First-principles data

[r²SCAN] Cu2ZnGeTe4 [I-42m], Ti substituting for Zn, 1 in 4 (remark: doubtful: the moment doesn't fit the electron count, so bands are partly filled on this k-mesh): total spin moment ms of the cell = 0.520 Bohr magnetons, largest local magnetic moment (spin contribution) = 0.641 Bohr magnetons
[PBE0-1/3] Cs3RbOBr2 [Immm] (remark: doubtful: it includes the strain energy of another functional's geometry): excess enthalpy over a mechanical mixture of I4/mmm Rb4OBr2 and I4/mmm Cs4OBr2 = -10.15 meV atom⁻¹